- diamond cubic Si, substitutional Cl, minimum-energy configuration at every charge state: HSE (remark: a charge isn't stable at this strain) E_f(ε) − E_f(0) for charge state q = +2 with EF at the VBM, biaxial strain ε = -2% in the (001) plane, most favorable orientation 256 meV, E_f(ε) − E_f(0) for charge state q = +2 with EF at the VBM, biaxial strain ε = +2% in the (001) plane, most favorable orientation 91 meV